{"compound": "NH2/NH-terminated β-Si3N4(0001) (6.0 and 6.0 nm⁻², respectively)", "system": "reaction N-SiH(NH2)2* + NH3 → N-Si(NH2)3* + H2 (co-reactant's ligand exchange; following N-H* + SiH2Cl2 → N-SiH2Cl* + HCl and then N-SiH2Cl* + NH3 → N-SiH2(NH2)* + HCl and then N-SiH2(NH2)* + NH3 → N-SiH(NH2)2* + H2; the grafted Si is bonded to one NH of the surface), 1.50 nm² cell", "method": "r²SCAN+rVV10", "H-H distance at the transition state (a bond that the reaction forms) [Å]": 1.90, "Si-N distance at the transition state (a bond that the reaction forms) [Å]": 1.86, "N-H distance at the transition state (a bond that the reaction breaks) [Å]": 1.03, "Si-H distance at the transition state (a bond that the reaction breaks) [Å]": 2.31, "lower bound on the transition state's imaginary frequency [cm-1]": 354}